rhombohedral Ge$_9$Si$_5$ (space group R3m, #160), +1.6% equibiaxial strain in (0001); MACE-MPA-0 (machine-learned potential); volume 23 A^3/atom
hexagonal CoRh (space group P-6m2, #187); GGA-PBE; volume 13 A^3/atom